Calculated properties

According to DFT (PBEsol), the band of the torsion of OH bonded to Zr (one mode per cell) at the reacting site before the step Zr-O-H* + HfCl4 → Zr-O-HfCl3* + HCl (earlier: ZrCl4 binds at O-H and loses Cl as HCl, then H2O replaces the grafted group's Cl with OH, releasing HCl (three times)) on α-cristobalite SiO2(101) with a single-silanol density of 4.9 nm⁻² (lateral cell size 1.6 nm²) (remark: not checked against measurements; less sure, as it couples to atoms that were held; rough, from few k-points) has an IR intensity per cell summed over both in-plane directions of 15 km/mol.